Computed values

| formula | symmetry | system | theory | remark | result | observed |
|---|---|---|---|---|---|---|
| CrB-type YGe | Cmcm | - | PET-OMAD-S (machine-learned potential) | without LO-TO splitting | highest optical phonon frequency at Γ 207 cm^-1 | - |
| GaAl3 | Cmmm | - | DFT-HSE06 | - | density of states within about 0.2 eV of the Fermi energy 0.362 states/eV per atom | - |
| HfCuSn | F-43m | on the lattice of HfIrSn | DFT-HSE06 | - | density of states within about 0.2 eV of the Fermi energy 0.441 states/eV per atom; mean carrier speed at the Fermi energy 6.654 10⁵ m/s | - |
| BaAg2AuZn | I4mm | - | PET-MAD-S 1.6 (machine-learned potential) | - | second-order elastic constant C44 18.59 GPa; Poisson's ratio (Hill) 0.380; longitudinal wave velocity of the polycrystalline aggregate 2.948 km s⁻¹; polycrystalline transverse sound velocity 1.296 km s⁻¹; θD from the mean sound velocity 151.9 K | - |
| In3Ga2AlP6 | C222 | - | r2SCAN+D3(BJ)-ATM | - | electron effective mass m* 0.15 m0 | - |
| Na2YBiTe3Se | Pm | - | DFT-PBEsol | - | mh* (harmonic average over directions) 0.550 m0; isotropic shear modulus μ (Hill approximation) 18.66 GPa; isotropic Young's modulus in the Voigt–Reuss–Hill (VRH) scheme 46.89 GPa; maximum phonon frequency at Γ (simulation cell) 178.9 cm^-1; alloy formation enthalpy from the P2/m parent compounds Na2YBiSe4 and Na2YBiTe4 3.912 meV atom⁻¹; Poisson's ratio (Hill) 0.256 | - |
| La3AuGa2 | P4/mmm | -2.25% biaxial strain in the (001) plane | DFT-r2SCAN | - | lowest Γ-point phonon frequency excluding acoustic modes (imaginary reported as negative) 48.00 cm^-1 | - |
| EuZn2GaSi | I4mm | - | PBEsol+D3(BJ)+U | - | magnetic moment per atom 1.40 Bohr magnetons per atom | - |
| Al5P2AsN2 | I-4m2 | at 6 GPa | DFT-HSE06 | - | calculated lowest direct bandgap 2.477 eV | - |
| Sc3HfZr2Ni6 | C2/m | +2% biaxial strain in the (001) plane | DFT-r2SCAN | without LO-TO splitting | highest optical phonon frequency at Γ 237 cm^-1 | - |
| 3C-SiC | F-43m | - | PBEsol on HSE06 bands + SOC | - | electron mobility (directional average, 300 K) 2164 cm²/(V s); hole mobility μh at room temperature (averaged over directions) 174.3 cm²/(V s) | electron mobility = 1000 cm²/(V s) (3C, 300 K, Hall mobility), hole mobility = 100 cm²/(V s) (3C, 298 K, low doping) |
| wolframite-type NiWO4 | - | -3% biaxial strain in the (100) plane | SevenNet-l3i5 (machine-learned potential) | not the ground state | lowest Γ-point phonon frequency excluding acoustic modes (imaginary reported as negative) 97.13 cm^-1 | - |
| Mg6Ga2N | Fm-3m | - | DFT-HSE06 | - | density of states within about 0.4 eV of the Fermi energy 0.348 states/eV per atom; maximum phonon frequency at Γ (simulation cell) 486.9 cm^-1 | - |
| Cd3MgSe2Te2 | P3m1 | - | PET-OMat-S (machine-learned potential) | - | ΔHf -0.64 eV atom⁻¹ | - |
| CuInSb | P4/nmm | - | MACE-MPA-0 (machine-learned potential) | - | lowest Γ-point phonon frequency excluding acoustic modes (imaginary reported as negative) 45.80 cm^-1 | - |
| ZrRh2Li | P4/mmm | +1.2% shear strain between [110] and [001] | HSE12 | without LO-TO splitting | highest optical phonon frequency at Γ 454 cm^-1 | - |